According to rev-vdW-DF2, CCHCHCCCH2CH2CO adsorbed on Ru(0001) has a shortest bond from adsorbate C to surface Ru of 2.00 Å, a shortest bond from adsorbate O to surface Ru of 2.14 Å, a longest C-C bond length within the adsorbate of 1.53 Å and a C-O bond length within the adsorbate of 1.27 Å.

According to HSE06 on r2SCAN geometries, a Ga atom (bonded to 4 O; 3.93 Å from the defect) at an O vacancy (charge +2; the missing O was bonded to 2 In and 1 Ga; nearest metals In at 2.3 Å, In at 2.5 Å, Ga at 3.0 Å, In at 3.2 Å and Ga at 3.4 Å) in amorphous InGaZnO4 (a-InGaZnO4) (remark: such values missed their lab check; a learned potential made the glass) has a quadrupole coupling C_Q of ⁷¹Ga of 17.1 MHz.

At the ωB97M-V//ωB97X-D3(BJ) level, the gas-phase dissociative ionization e⁻ + MgCl(OSiMe3) → Mg(OSiMe3)⁺ (rearranged) + Cl + 2 e⁻ (remark: not checked against measurements) shows a thermochemical threshold energy at 0 K of 11.80 eV.

At the HSE06 on r2SCAN geometries level, a Ga atom (bonded to 5 O at 1.88 to 2.01 Å) in amorphous mixed oxide of indium, gallium and zinc in the atomic proportions 5:1:3 (undefected host, quenched structure no. 3) (remark: such values missed their lab check; a learned potential made the glass) shows a quadrupole coupling C_Q of ⁷¹Ga of -16.0 MHz.

According to rev-vdW-DF2 on r2SCAN+rVV10 geometries, the reaction Nb-O + H2O → Nb-OH + H-O of one molecule with one Nb-O bond in non-crystalline Nb2O5 (one 1.86 Å bond screened for low saddle-point and product energies, nearest neighbours 5 O for the attacked Nb and 2 Nb for the leaving O, whose bond angle is 110°) (remark: not checked against measurements; a learned potential made the glass; other bonds change too; the search is unsure in glasses with a metal; counted from a lower form of the glass) has an energy of the molecule beside the bond before it reacts (relative to the free gas and the empty glass) of -0.90 eV.

According to r2SCAN meta-GGA, F diffusing interstitially in hexagonal GaN (path: the lowest for long-range travel along one line, charge -1) (remark: a rival form or path lies close; not checked against measurements) has a migration volume (positive if pressure raises the barrier) of 2.4 Å³, a slope of the migration barrier with tensile biaxial strain in the (001) plane of -233 meV/% and a slope of the migration barrier with tensile strain under uniaxial stress along [100] of -79 meV/%.

According to r2SCAN+rVV10, an F atom (in C5HF6O2; bonded to C; F-C 1.34 Å; one of 3 alike) of reacted hexafluoroacetylacetone (enol) (split into C5HF6O2 (on Hf) and H (on O)) on pristine (-111) facet of m-HfO2 (adsorption density 0.76 nm⁻²) (remark: other products may be lower) has a height above the adsorbate-free surface's top heavy atom of 2.5 Å.

At the ωB97M-V//ωB97X-D3(BJ) level, gaseous Cr(CO)5⁻ (anion of: pentacarbonylchromium) shows a ground-state spin multiplicity of 2.

At the r2SCAN meta-GGA level, Ga on Si's site next to P on Si's site in α-quartz SiO2 (space group P3221) (charge 0) shows a Bader charge of O (one atom 0.6 Å from the defect's centre) of -1.48 e, a Bader charge of O (one atom 2.3 Å from the defect's centre, the lower in value of 2 sorts there) of -1.60 e, a Bader charge of O (one atom 2.3 Å from the defect's centre, the higher in value of 2 sorts there) of -1.49 e, a Bader charge of O (one atom 2.6 Å from the defect's centre) of -1.59 e, a Bader charge of O (one atom 2.7 Å from the defect's centre) of -1.48 e and a Bader charge of O (one atom 2.8 Å from the defect's centre) of -1.60 e.

According to r2SCAN+rVV10, the reaction [C5H4N]* + RuCp2 → C5H5* + [C5H4N]Ru(C5H5)* (RuCp2 = bis(cyclopentadienyl)ruthenium) at a full inhibitor layer of pyridine (bound by pyridine → C5H4N* + ½ H2; 4.7 per nm²) on clean (111) facet of Cu (cell footprint 1.48 nm²) (remark: not checked against measurements; from a constrained structure, not a true saddle) has a transition-state energy (relative to the separated reactants) of 5.99 eV and an activation barrier (from the adsorbed state) of 6.60 eV.

According to rev-vdW-DF2 on r2SCAN+rVV10 geometries, single Cr atom on suspended 1H-MoS2 monolayer with a 21.8° 5-7 tilt grain boundary having Mo-Mo bonds (remark: not checked against measurements; assumes that the spin changes freely; leaving the opening costs more) has a barrier to pass through the sheet from where it lands of 0.49 eV.

According to B3LYP-D4/C-PCM, the first intermediate in the aqueous cleavage of the B-O bond of B(OH)2-OSi(OH)3 (a cluster model of borosilicate glass) by water (helped by H2PO4⁻) (3 further explicit waters, etchant at 1 mol/L, associative path; at this point: adduct) has a B-O distance (bond to the leaving group) of 1.447 Å.